Within r²SCAN+rVV10, C12H18CuN4O4 (P21) is found to have a net magnetic moment of 0.00 μB/atom. Within r2SCAN meta-GGA, the rubidium silver rhodium fluoride RbAgRhF6 (P312, #149) is found to have a net magnetic moment of 0.11 μB/atom.